Calculated properties

[rev-vdW-DF2] solid Ni(C4H7N2O2)2 (C4H7N2O2 has SMILES CC(=N[O-])C(C)=NO), molecular crystal, space group C2/c (remark: the crystal has an imaginary mode): average Ni–N bond length = 1.870 Å, closest intermolecular O···H contact = 2.20 Å, nearest H–H distance between neighbouring molecules = 2.19 Å, nearest N–N distance between neighbouring molecules = 3.13 Å, nearest Ni–Ni distance between neighbouring molecules = 3.14 Å